Simulation summary

Formula & Symmetry & Case & Method & Remark & Result \\
\hline
SiO$_2$ on biaxially strained Si$_{0.75}$Ge$_{0.25}$(001) (in-plane lattice constant of Si) & - & Si dangling bond (backed by two Si and one Ge, a centre of the Pb family) near the interface, 0.9 Å into the Si0.75Ge0.25 from interface 1, total charge 0, reaction: Si• + HF → Si-F + H & RPBE & one path at one site in one model; the released atom ends up bonded, not free; not checked against measurements & initial-state energy relative to the isolated neutral dangling bond and gas-phase HF 0.09 eV; relative energy of the transition state (zero: separated neutral dangling bond and HF gas molecule) 1.46 eV; reaction energy at infinite separation of reactants and products 0.56 eV \\
InGaZnO$_4$ (amorphous, low density, 5.53 g/cm³) & - & O atom (bonded to 1 In and 2 Ga; 3.21 Å from the defect) at interstitial H (charge -1; as H on metal; nearest metals In at 1.7 Å, Ga at 2.9 Å, In at 2.9 Å, Ga at 3.4 Å and Ga at 3.5 Å) & DFT-r2SCAN & such values missed their lab check; a learned potential made the glass; usually not the lowest form at this charge; includes a lasting rearrangement of the glass & oxygen-17 quadrupolar coupling C_Q 3.81 MHz; asymmetry parameter of the nuclear quadrupole interaction 0.38 \\
Ir & No. 225 & free-standing 0.67 nm thick (111) film, 3 atomic planes, ordered array of 7.8 N adatoms per nm² on the upper surface & PBEsol on rescaled r²SCAN geometries & this method missed its lab check on elements' work functions & work function Φ averaged over both faces 5.90 eV \\
monoclinic HfO2 & P21/c & N on O's site next to S on O's site, charge +1, on the O site with 3 Hf at 2.04 to 2.14 Å, atom: N with 1 S at 1.72 Å and 3 Hf at 2.11 to 2.22 Å, part of the defect & DFT-r2SCAN & - & ground-state partial charge on nitrogen from Bader analysis -1.38 e \\
clean W(110) surface & - & reaction MoCl5 → MoCl4* + Cl* at a full inhibitor layer of bis(dimethylamino)dimethylsilane (bound by SiMe2(NMe2)2 → SiC4H12N* + C2H6N*; 1.3 per nm²), less one molecule per cell,, supercell area of 1.48 nm² & r²SCAN+rVV10 & - & reacting Mo-Cl distance at the transition state 2.97 Å; reacting Mo-W distance at the transition state 3.92 Å; reacting Cl-W distance at the transition state 3.27 Å \\
Ni$_2$Si & No. 62 & interstitial O atom (O$_{i}$), P_H$_2$O = P_H$_2$ = 1 bar, solid solution only, compounds not considered & RPBE on rescaled r²SCAN geometries & not checked against measurements & log₁₀ solubility of O (O/host atomic ratio) at 100 °C -37.9; log₁₀ solubility of O (O/host atomic ratio) at 400 °C -22.0; log₁₀ solubility of O (O/host atomic ratio) at 800 °C -14.5 \\
m-ZrO$_2$ & - & substitutional Cl impurity at the O site (ClO), ground-state structure at each charge state q & DFT-r2SCAN & not checked against measurements & charge-state +1 relaxation volume, Fermi level pinned to the valence band edge 1.5 Å3; charge-state +1 relaxation volume, Fermi level pinned to the conduction band edge 1.7 Å3; slope of defect formation energy vs. (001) biaxial tensile strain, charge state +1, Fermi level at VBM -206 meV/%; slope of defect formation energy vs. tensile strain, uniaxial stress along [100], charge +1, Fermi level at the valence band edge 37 meV/% \\
zinc-blende Ge$_{0.5}$Si$_{0.5}$ & - & substitutional As impurity at the Si site (AsSi) & DFT-r2SCAN & - & QTAIM charge of the As atom with the defect in the +1 charge state -0.44 e \\
gas-phase reaction CH2CHCHCH2 → CH2CHCHCH + H & - & - & a collision-limit estimate on ωB97M(2)//PBE0-D3(BJ) with Lindemann falloff & not checked against measurements & decadic logarithm of the maximum rate coefficient in s⁻¹ at 300 °C in 100 Pa of N$_2$ -25.6 \\
clean Mo(110) surface & - & reaction Hthd → C11H19O2* + H* (by C-H scission; Hthd = 2,2,6,6-tetramethyl-3,5-heptanedione (enol)), surface cell area 1.54 nm², p = 10 Pa & transition-state theory on rev-vdW-DF2//r²SCAN+rVV10 & this method missed its lab check on sticking probabilities; with estimated vibrations & decadic logarithm of the rate coefficient in s⁻¹ for reaction out of the adsorbed state at 250 °C 7.7 \\
a-SiO$_2$ with OH coverage of 4.1 nm⁻² & - & surface O atom (bonded to H and Si, and to Al of the adsorbate; donating an H bond to O; 0.5 Å below the adsorbate-free surface's top heavy atom) beside the adsorbed product of the step O-H* + AlCl3 → O-AlCl2* + HCl, at a coverage of 0.69/nm² & PBEsol ΔSCF on r²SCAN+rVV10 geometries & its lab check passed, but had no case like this; one small patch, and a learned potential made the glass; the surface is metastable, as it has a lower form; the product may have lower forms & O 1s BE (vs. E$_{vac}$ of the adsorbate-free surface, one-point calibration to experiment) 539.50 eV; O 1s CLS relative to the substrate component 1.34 eV \\
layer of O adatoms on the (100) surface of HfN with mixed Hf-N termination & - & A = 1.03 nm² & optB88-vdW//rev-vdW-DF2 & not checked against measurements; the surface itself rearranges; the program warned about an electronic state & E$_f$ per adsorbate at 3.9 nm⁻² (average, referenced to O$_2$(g)) -3.98 eV \\
hydroxylated wurtzite ZnO(0001), with 5.6 bridging OH per nm² & - & etch step *Zn + *OH + HF(g) → *Zn-F + H2O(g) (HF turning OH into H2O), cell area 1.08 nm² & ωB97M-V//r²SCAN+rVV10 & not checked against measurements; a higher saddle may lie on the way; the polar slab has an unscreened field; the saddle covers only a later part of the step & energy barrier from the start of the reaction path 0.17 eV; transition-state energy relative to the separated reactants -1.16 eV; effective barrier including desorption, defined as the largest rise from any state to a later state 0.91 eV \\
a-In–Ga–Zn–O with cation ratio In:Ga:Zn = 3:1:1 & - & In atom (with a share of the trapped electrons; neighbours O at 2.16, 2.17, 2.23 and 2.28 Å; nearest metal In at 2.88 Å; 1.66 Å from the defect) at an O vacancy (charge 0; the missing O was bonded to 3 In; nearest metals In at 1.7 Å, In at 1.8 Å, In at 2.2 Å, In at 3.2 Å and Ga at 3.6 Å) & HSE06 on r²SCAN geometries & such values missed their lab check, which had only other elements; a learned potential made the glass & nuclear quadrupole interaction constant C_Q(¹¹⁵In) 138 MHz; asymmetry parameter of the nuclear quadrupole interaction 0.53 \\
GeH(GeH$_3$)$_2$-H oxidation at the Ge-H bond (Ge cluster model, oxidant: H$_2$O$_2$, solvent: water) & - & no further explicit waters, etchant at 1 mol/L, one-step oxidation & r²SCAN-D4/SMD//B3LYP-D4 & this method missed its lab check & ΔG(separated reactants → reactant complex) at 25 °C 23.4 kJ/mol; ΔG(separated reactants → product complex) at 25 °C -338.8 kJ/mol \\
Cl⁻ + MoCl$_4$⁺ ion-pair channel of gas-phase MoCl$_5$ under electron impact & - & - & PBE0-D3(BJ)//ωB97X-D3(BJ) & not checked against measurements & thermodynamic threshold (T = 0 K) 7.14 eV \\
amorphous In-Ga-Zn oxide (In:Ga:Zn = 2:1:3) & - & O atom (neighbours Zn at 1.91 Å (which has 5 O), Zn at 2.01 Å (4 O), Zn at 2.04 Å (5 O), Zn at 2.09 Å (4 O); 2.38 Å from the defect) at interstitial H (charge 0; as H on metal; nearest metals Zn at 1.8 Å, Zn at 1.9 Å, Zn at 2.6 Å, Ga at 2.6 Å and Zn at 3.0 Å) & HSE06 on r²SCAN geometries & a learned potential made the glass; the structure isn't a minimum in HSE06; this form is never the stable one in HSE06 & oxygen-17 isotropic hyperfine coupling (HFC) -56.6 MHz; ¹⁷O hyperfine coupling A$_{xx}$ (smallest-magnitude principal value) -38.1 MHz; intermediate-magnitude principal component of the oxygen-17 hyperfine interaction -38.1 MHz; largest-magnitude principal value of the ¹⁷O hyperfine tensor -93.5 MHz \\
beta-Si3N4 & P63/m & Er on Si's site, charge -1, no free-carrier scattering, 1e20 defects/cm³, averaged over directions & r²SCAN + T-matrix and Boltzmann transport & this method missed its lab check on dopants that give free carriers; the defect's scattering is probably a little low; this method makes the pure crystal's conductivity far too high & κ$_{ph}$ at room temperature for a 20 nm phonon-boundary scattering length 15.7 W/(m K); κ$_{ph}$ at room temperature for a 100 nm phonon-boundary scattering length 25.9 W/(m K); κ$_{ph}$ at room temperature for a 1000 nm phonon-boundary scattering length 34.4 W/(m K) \\
SiO$_2$/Si(001) (model 4) & - & Si dangling bond (backed by three Si, a centre of the Pb family) (charge 0; spin moment 1 μB; 1.3 Å into the Si from the interface; nearest its centre are Si at 0.0 Å, Si at 2.3 Å and Si at 2.3 Å) in a stack & PBEsol on HSE06 geometries & atoms' shifts narrowly missed their lab check; one small model of the interface & defect-induced initial-state Si 2p core-level shift for one atom 0.0 Å from the defect center 0.28 eV; initial-state contribution to the defect-induced Si 2p binding-energy shift ΔE$_B$, averaged over 3 atoms at a distance of 2.3 Å from the defect center 0.04 eV; defect-induced initial-state O 1s core-level shift for one atom 3.2 Å from the defect center 0.02 eV; defect-induced initial-state O 1s core-level shift for one atom 3.3 Å from the defect center 0.01 eV; defect-induced initial-state O 1s core-level shift for one atom 3.4 Å from the defect center 0.01 eV; defect-induced initial-state O 1s core-level shift for one atom 3.7 Å from the defect center 0.02 eV \\
reaction tmeda* → CH3N(CH2)CH2CH2N(CH3)CH3* + H* on Co/Si-terminated CoSi(100) & - & tmeda: tetramethylethylenediamine & optB88-vdW//rev-vdW-DF2 & the same calculation in rev-vdW-DF2 missed its lab check & activation barrier relative to the adsorbed reactant 0.88 eV; apparent activation barrier, referenced to the gas-phase reactant -1.23 eV \\
GaAs (110) surface, bare before adsorption, with 13.3 × 10¹⁴ Cl atoms/cm² adsorbed & - & removal of one surface atom as AsCl3(g), cell area 1.35 nm² & RPBE//r²SCAN+rVV10 & not checked against measurements; a rebuilt layer, which a real surface needn't reach; an upper bound & removal energy at the easiest site found, with any ligands taken from the surface -0.29 eV \\
gaseous FeI3 & - & name: iron triiodide & binary-encounter-Bethe (BEB) theory on Hartree-Fock orbitals with an ωB97M-V threshold & not checked against measurements; Hartree-Fock's electronic state may differ from DFT's & k$_{ion}$ (Maxwellian electrons, k$_{BT}$ = 2 eV) 7.6e-16 m³/s; k$_{ion}$ (Maxwellian electrons, k$_{BT}$ = 3 eV) 5.9e-15 m³/s; k$_{ion}$ (Maxwellian electrons, k$_{BT}$ = 5 eV) 3.5e-14 m³/s; k$_{ion}$ (Maxwellian electrons, k$_{BT}$ = 10 eV) 1.5e-13 m³/s \\
Ge & - & N–vacancy pair (VGe–NGe), N↑ − N↓ equivalent to 0 μB at q = -1 and 1 μB at q = -2 & DFT-HSE06 & the spin is unsure; depends on the cell's size; such barriers missed their lab check, and real ones can be far lower & classical activation energy for electron capture at charge -1, from the CC diagram 0.13 eV; Marcus barrier for electron capture in charge state -1 0.19 eV \\
Si-O bond-breaking step in the hydrolysis of Sn silicate by liquid water (cluster model Si(OH)$_3$-OSn(OH)$_3$) & - & +3 explicit H2O, pure H2O, associative & ωB97M-V/SMD//B3LYP-D4 & this method missed its lab check; the metal has fewer neighbors than in many solids, so may react far more easily than its film; the metal may hold too few waters; forms with a further bridge, which can be much lower, were left out & activation free energy at 25 °C (largest rise from the reactants or any earlier minimum) 64.9 kJ/mol; log10(k$_{Eyring}$/s⁻¹) per bond at 25 °C in pure water 1.4 \\